DFT results

Crystal & Symmetry & Functional & Result \\
\hline
ZnS2O7 & P1 & HSE06 & computed energy gap 6.53 eV \\
La2BiI2 & P-3m1 & r²SCAN+rVV10 & density 6.13 g/cc; formation energy ΔEcp relative to the most competing phases -10 meV per atom; cohesive energy Ec 4.31 eV per atom; density of states at the Fermi energy 0.38 per eV per atom \\